DFT results

We ran r²SCAN on TiTaFeCoAs2 (space group Pmm2) and found that its modulus of elasticity in shear is 104 GPa and its Young's modulus is 265 GPa.
We ran r²SCAN on tetragonal Ni$_2$Mg$_3$ (space group P4$_2$/mnm, no. 136) and found that its modulus of elasticity in shear is 28 GPa and its Young's modulus is 75 GPa.
We ran r²SCAN on Cs2Sc6Se9 (space group P-31m) and found that its modulus of elasticity in shear is 25 GPa and its Young's modulus is 62 GPa.
When trigonal TiHf$_2$Sc$_3$C$_4$ (space group P$\bar{3}$m1, no. 164) is calculated with LDA, the modulus of elasticity in shear is 95 GPa and the Young's modulus is 231 GPa.
We ran r²SCAN on TiAlGe (space group Cmcm) and found that its modulus of elasticity in shear is 84 GPa and its Young's modulus is 203 GPa.
We ran r²SCAN on tetragonal AlRuFeTa (space group P4/nmm, no. 129) and found that its modulus of elasticity in shear is 153 GPa and its Young's modulus is 380 GPa.
We ran r²SCAN on cubic Cu$_{28}$SiO$_4$ (space group P$\bar{4}$3m, no. 215) and found that its modulus of elasticity in shear is 46 GPa and its Young's modulus is 124 GPa.
We ran r²SCAN on trigonal Mo$_2$Be$_2$Mg$_3$N$_6$ (space group P$\bar{3}$m1, no. 164) and found that its modulus of elasticity in shear is 195 GPa and its Young's modulus is 462 GPa.